Formula; Space group; Case; Method; Remark; Result; expt.
Hf3Zr3P2As2; Cm; -; MS0; -; calculated band-gap energy 0.00 eV; -
Ti3Ru2; P4/mmm; (101) surface, 11.9 Å film; rMS-RPBEl; -; calculated band-gap energy 0.00 eV; -
ScPtZn; P31m; neutral C interstitial, 27-atom cell, from the pure elements; HSE06 hybrid DFT; doubtful: it includes the strain energy of another functional's geometry; formation energy E_f 1.68 eV; -
Y₂Au; No. 62; (010) facet, film thickness 14.7 Å; DFT-LDA; doubtful: it includes the strain energy of another functional's geometry; specific surface energy 1.43 J m⁻²; -
FeSi-type PtAl; -; Cr_Pt defect, sublattice concentration 1/32; r2SCAN meta-GGA; -; "unit-cell parameter a 4.883 Å; ⟨d⟩ from the doped site to its 7 NNs 2.697 Å; change in average atomic volume 0.232 %"; -
CaPb2SnTe4; P2/m; -; AM05; doubtful: it includes the strain energy of another functional's geometry; heat of formation -0.64 eV atom⁻¹; -
CoPt; No. 164; -; MACE-MPA-0 (machine-learned potential); without LO-TO splitting; highest optical phonon frequency at Γ 270 cm-1; -
Nb₃TiC₂Ge₂; No. 156; -; HISS; -; average DOS within approximately ±0.4 eV of the Fermi level 0.356 states/eV per atom; -
CdMg3Zn2O6; Cm; -; r2SCAN meta-GGA; -; "mass per unit volume 4.553 g/cm^3; mean nearest-neighbor separation 1.982 Å; unit-cell parameter a 12.00 Å; b lattice parameter 3.309 Å; lattice constant c 7.790 Å; angle between the a and c axes of the conventional cell 103.8 °"; -
Pb₄CdS₅; No. 87; -; PET-MAD-S 1.6 (machine-learned potential); -; V/N 25.5 Å³ per atom; -
Ag₃Cu₂; No. 166; Fe_Cu defect (next to 3 Ag and 9 Cu), sublattice concentration 1/16; DFT (PBEsol); -; substitutional energy 0.92 eV; -
TaW₂MoS₈; No. 8; Mo_W× defect (site 2 of 2), 24 atoms/cell; HSE06+D3(BJ); -; average DOS within approximately ±0.4 eV of the Fermi level 0.180 states/eV per atom; -
zinc-blende FeN; F-43m; -; r2SCAN meta-GGA; doubtful: two programs disagree under PBEsol; mass per unit volume 6.226 g/cm^3; -
Hf₃TaS₂Se₆; No. 10; -; r²SCAN+D3(BJ); -; "unit-cell parameter a 8.797 Å; b lattice parameter 3.643 Å; lattice constant c 8.847 Å; mass per unit volume 7.350 g/cm^3; mean nearest-neighbor separation 2.582 Å; angle between the a and c axes of the conventional cell 91.59 °"; -
Nb₂Mo₂CN₃; No. 10; (110) facet, film thickness 7.6 Å; r2SCAN meta-GGA; -; average DOS within approximately ±0.2 eV of the Fermi level 0.525 states/eV per atom; -
Pb2Sn2Se3Te; Pmmm; Ga substituting for Sn, 1 in 8; optPBE-vdW; doubtful: it includes the strain energy of another functional's geometry; substitutional energy 0.43 eV; -
Ca4AuSnN2; Amm2; -; optB88-vdW; -; average DOS within approximately ±0.2 eV of the Fermi level 0.257 states/eV per atom; -
Hf₃Co₂NiSi₃; No. 156; (11-20) facet, film thickness 3.9 Å; HSE06 hybrid DFT; doubtful: it includes the strain energy of another functional's geometry; specific surface energy 1.81 J m⁻²; -
Al₇P₄As₃; No. 146; Ge_P defect (site 2 of 2), sublattice concentration 1/12; r2SCAN meta-GGA; -; substitutional energy 2.63 eV; -
SrLa₂P; No. 160; (11-20) facet, film thickness 4.1 Å; DFT (PBEsol); -; average DOS within approximately ±0.2 eV of the Fermi level 1.707 states/eV per atom; -
Fe₃Pt₅; No. 15; Al_Fe defect (next to 4 Fe and 8 Pt), sublattice concentration 1/12; r2SCAN meta-GGA; -; "average DOS within approximately ±0.4 eV of the Fermi level 0.574 states/eV per atom; spin polarisation of the electronic states near the Fermi level -44.06 %; net μ_spin per cell 42.85 μB; maximum local spin moment 3.418 μB"; -
Y8GeAs3Te3; R-3m; neutral H interstitial, 30-atom cell; DFT (PBEsol); -; average DOS within approximately ±0.4 eV of the Fermi level 0.415 states/eV per atom; -
YMnPdSi₂; No. 119; -; r2SCAN meta-GGA; -; heat of formation -0.69 eV atom⁻¹; -
silver indium selenide; No. 166; Ge_Ag defect, sublattice concentration 1/7; DFT (PBEsol); -; calculated energy gap between occupied and unoccupied states 0.000 eV; -
Na₂Ba₂UO₂S₄; No. 2; -; DFT (PBEsol); -; "unit-cell parameter a 6.321 Å; b lattice parameter 6.692 Å; lattice constant c 6.739 Å"; -
fluorite-type PtSn₂; -; (110) facet, film thickness 4.6 Å; HSE12s+SOC; -; calculated band-gap energy 0.00 eV; -
Ag₂Sn; No. 139; (100) facet, film thickness 5.5 Å; PBEsol+D3; -; calculated band-gap energy 0.00 eV; -
wurtzite MgSe; P63mc; -; DD-r²SCANH; -; "calculated largest gap near EF 4.657 eV; calculated energy gap between occupied and unoccupied states 4.657 eV"; MgSe (zinc blende, F-43m): band gap 4.05 eV (300 K)
ScHfZn₂; -; thin film exposing the (110) face, ~9 Å thick, outermost Hf replaced by Zr; HSE06 hybrid DFT; -; average DOS within approximately ±0.2 eV of the Fermi level 0.596 states/eV per atom; -
AgCu2O4; P-1; Cd substituting for Cu (site 1 of 2), 12.5% Cd; DFT (PBEsol); -; average DOS within approximately ±0.4 eV of the Fermi level 0.381 states/eV per atom; -
Ba₂Se₃; No. 2; (010) facet, film thickness 14.7 Å; HSE06 hybrid DFT; -; "mean nearest-neighbor separation 2.859 Å; slab thickness between the outermost nuclei 13.38 Å; shortest interatomic distance 2.431 Å"; -
Li2HfBr6; P-31m; sheet, 2 layers; HSEsol; -; calculated band-gap energy 4.43 eV; -